| Formula | Space group | System | Method | Calculated band gap [eV] | lab value |
|---|---|---|---|---|---|
| SrAl2C2 | P-3m1 | - | M06 | 1.9 | - |
| Nb3Se2Te4 | P3m1 | at 4 GPa | BEEF-vdW | 0.0 | - |
| K2LiNaS4Zn2 | C222 | - | HISS | 3.7 | - |
| SnTi2Te6 | P-31m | - | HSE06+D3(BJ) | 0.0 | - |
| BaCaF4 | I41/amd | on the lattice of SrCaF4 | DFT-r2SCAN | 7.7 | - |
| InN3Sc2 | P-3m1 | -3.6% biaxial strain in the (0001) plane, other dimensions held | evGW@r2SCAN | 2.2 | - |
| In4La3O12Y | Pm | - | DFT-HSE06 | 4.3 | - |
| LiNbO3-type zinc metagermanate | - | +5.4% shear strain between [1-100] and [11-20] | DFT-HSE06 | 3.6 | - |
| In4Al2NSb3As2 | Pm | - | DFT-PBEsol | 0.0 | - |
| fluorite calcium fluoride | - | +1.5% uniaxial strain along [110], other dimensions held | DFT-HSE06 | 9.3 | unstrained CaF2 (Fm-3m): band gap = 12.0 eV (298 K) |
| BrLiSZn | P3m1 | on the lattice of LiCdSBr | DFT-HSE06 | 2.8 | - |
| Ag2O6TeZn2 | C2/m | at 16 GPa | TPSSh | 0.9 | - |
| GaNbY | P4/nmm | on the lattice of YNbSi | rev-vdW-DF2 | 0.0 | - |
| HfNb3S8 | C2/m | - | r2SCAN+D3(BJ) | 0.0 | - |
| Al3Rh2Ti | P4/mmm | +1.5% biaxial strain in the (001) plane | DFT-HSE06 | 0.0 | - |
| Br3Cl3GaLuRb2 | P1 | - | DFT (LDA) | 3.2 | - |